At the PW91 level, Hf1 Mn2 [P6₃/mmc, #194] shows an electronic density of states near the Fermi level (within about 0.4 eV) of 1.248 states/eV per atom.
According to LAK, C5 W6 [C2/m, #12] has an electronic density of states near the Fermi level (within about 0.4 eV) of 0.305 states/eV per atom.
According to optB88-vdW, TaNb5P6 [Imm2] (+2.4% biaxial strain in the (010) plane, other dimensions held) has an electronic density of states near the Fermi level (within about 0.4 eV) of 0.293 states/eV per atom.
According to revPBE, ordered Hf₀.₅Zr₀.₅Ta₀.₅Nb₀.₅O₄ [Cmm2, #35] (remark: doubtful) has an electronic density of states near the Fermi level (within about 0.4 eV) of 0.499 states/eV per atom.
At the PBE+D3+SOC level, cadmium sulfide (CdS) [P6̄m2, #187] shows an electronic density of states near the Fermi level (within about 0.4 eV) of 0.179 states/eV per atom.
According to DFT (r2SCAN), C7 Ta5 W2 [R3̄m, #166] (-2% uniaxial strain parallel to [11̄00]) has an electronic density of states near the Fermi level (within about 0.4 eV) of 0.342 states/eV per atom, an E_strain of 6.589 meV per atom and a uniaxial stress σ (positive in tension) of -9.877 GPa.
At the DFT (r2SCAN) level, C6 Si5 Ta1 [Pm, #6] shows an electronic density of states near the Fermi level (within about 0.4 eV) of 0.196 states/eV per atom.
At the DFT (r2SCAN) level, Nb2 O9 Pb3 Zr1 [Cmmm, #65] shows an electronic density of states near the Fermi level (within about 0.4 eV) of 0.314 states/eV per atom.
According to TPSS, Ba4 Bi3 [I4̄3d, #220] (remark: doubtful) has an electronic density of states near the Fermi level (within about 0.4 eV) of 0.629 states/eV per atom.
According to DFT (LDA), Co6 Ge6 Zr1 [P6/mmm, #191] (+1.5% (0001) biaxial strain) has an electronic density of states near the Fermi level (within about 0.4 eV) of 0.748 states/eV per atom, an E_strain of 6.339 meV per atom and a mean biaxial stress (tension positive) of 5.223 GPa.
At the vdW-DF level, Mo2 Nb1 S8 W1 [Imm2, #44] shows an electronic density of states near the Fermi level (within about 0.4 eV) of 0.242 states/eV per atom.
According to rev-vdW-DF2, Bi1 Ga1 Ge3 Te6 [R3m, #160] (-2.4% (0001) biaxial strain) (remark: doubtful: the average over energy may be far from the value at the Fermi level itself, and can even change the other way) has an electronic density of states near the Fermi level (within about 0.4 eV) of 0.348 states/eV per atom.